DFT results

Formula, Theory, Remark, Result
one Li atom on a free-standing octahedral (1T) TiS2 monolayer missing one S atom from its upper face, r²SCAN+rVV10, not checked against measurements, "Ea for penetration of the sheet from above, from the landing site 2.21 eV; crossing barrier from the lower face to the upper face, with the landed adatom as initial state 2.17 eV"
one Cs atom on free-standing graphene with a single C vacancy, RPBE on r²SCAN+rVV10 geometries, not checked against measurements, "permeation barrier across the sheet, referenced to the landing site 10.21 eV"
one V atom on unsupported perfect graphene, rev-vdW-DF2 on r²SCAN+rVV10 geometries, not checked against measurements; assumes that the spin changes freely, "permeation barrier across the sheet, referenced to the landing site 6.17 eV"
one Hf atom on suspended single-layer 1H-WS2 with a pair of neighbouring V_S in the upper face, rev-vdW-DF2 on r²SCAN+rVV10 geometries, "not checked against measurements; from below, a trap on the path costs more to leave", "Ea for penetration of the sheet from above, from the landing site 4.53 eV; crossing barrier from the lower face to the upper face, with the landed adatom as initial state 0.95 eV"
single Nb atom on freestanding 1H-TaS2 monolayer with one S vacancy in the top S layer, rev-vdW-DF2, "not checked against measurements; from below, a trap on the path costs more to leave", "Ea for penetration of the sheet from above, from the landing site 2.16 eV; crossing barrier from the lower face to the upper face, with the landed adatom as initial state 2.04 eV"
single Sb atom on freestanding 1H-MoTe2 monolayer with an Te divacancy formed by removing the top and bottom Te atoms of one column, rev-vdW-DF2 on r²SCAN+rVV10 geometries, not checked against measurements; leaving the opening costs more, "permeation barrier across the sheet, referenced to the landing site 0.41 eV"
"one Fe atom on free-standing monolayer 1T-ZrS2 with two S vacancies, one in each face and as close as they can be", HSE06+rVV10 on r²SCAN+rVV10 geometries, not checked against measurements; the empty opening is metastable; assumes that the spin changes freely, "permeation barrier across the sheet, referenced to the landing site 1.54 eV"
single Mo atom on unsupported pristine trigonal-prismatic (1H) monolayer MoS2 at 2% equibiaxial tensile strain, rev-vdW-DF2 on r²SCAN+rVV10 geometries, not checked against measurements; a trap on the path costs more to leave; assumes that the spin changes freely, "permeation barrier across the sheet, referenced to the landing site 0.97 eV"